r2SCAN gives Zr2Al (space group I4/mcm) a K0 of 104 GPa.

r2SCAN predicts that dilute-limit Bi incorporation in Hf4ScN4 (space group I4/m, no. 87) has a solution energy of Bi relative to its pure element of 4.75 eV, a solution energy of Bi at the solubility limit of 5.31 eV and a change in supercell volume due to one Bi atom of 11.0 Å^3.

HSE06 predicts that BaSeO3 (barium selenite) (space group P2_1/m, no. 11) has a theoretical band gap of 5.12 eV.

r2SCAN predicts that SnFe10Ba3O20 (space group C2/m, no. 12) has a formation energy per atom of -2.00 eV per atom.

LDA against the same mixture relaxed again predicts that V3CAs (space group Cmcm) (compare: mixture) has a LDA energy relative to the mixture of competing phases of -18 meV/atom.

r2SCAN predicts that a (210) slab of CsCl-type CdNd has a work function φ of 3.23 eV.

HSE06 predicts that Li2TeO4 (lithium tellurate) (space group P4_122, no. 91) has a theoretical band gap of 4.47 eV.

HSEsol predicts that BeCd11Mg4Te16 (space group I-42m, no. 121) has a formation energy per atom of -0.65 eV per atom.